## CrIr₃ [Pm-3m], biaxial ε∥ = +1.5%, (110) plane
PET-OMat-S (machine-learned potential) results
energy difference ΔE with respect to the unstrained lattice: 12.96 meV per atom
mean in-plane stress (negative in compression): 9.629 GPa

## digallium pentatelluride (Ga₂Te₅) [I4/m], +2.25% [100] uniaxial strain
LDA results
energy difference ΔE with respect to the unstrained lattice: 2.182 meV per atom
uniaxial stress (+ tensile, − compressive): 1.041 GPa

## TiNiCuAl [F-43m], biaxial ε∥ = +0.5%, (001) plane
MACE-MPA-0 (machine-learned potential) results
energy difference ΔE with respect to the unstrained lattice: 0.281 meV per atom
mean in-plane stress (negative in compression): 0.689 GPa

## PbSnTe₂ [R3m], -1.2% [1-100] uniaxial strain
LDA results
energy difference ΔE with respect to the unstrained lattice: 0.615 meV per atom
uniaxial stress (+ tensile, − compressive): -0.482 GPa

## FrCs₄HBr₄ [I4/m], +3% [100] uniaxial strain
PBEsol results
energy difference ΔE with respect to the unstrained lattice: 2.040 meV per atom
uniaxial stress (+ tensile, − compressive): 0.482 GPa

## ordered Sc₀.₇₅In₀.₂₅N [Pm-3m], -2% [111] uniaxial strain
PBEsol results
energy difference ΔE with respect to the unstrained lattice: 5.272 meV per atom
uniaxial stress (+ tensile, − compressive): -7.186 GPa

## Si3GeSn2 [I-4m2], +1% biaxial strain in the (001) plane
r2SCAN results
energy difference ΔE with respect to the unstrained lattice: 1.822 meV per atom
mean in-plane stress (negative in compression): 1.197 GPa

## rutile SnO2 [P42/mnm], +4.5% shear strain between [100] and [001]
r²SCAN+rVV10 results
energy difference ΔE with respect to the unstrained lattice: 7.703 meV per atom
shear stress: 4.548 GPa